Simulation summary

At the DFT-r2SCAN level, InNb₁₆V₁₅O₈₀ (space group #8) (remark: the magnetic order is undecided) shows a net magnetic moment μ of 0.02 Bohr magnetons per atom.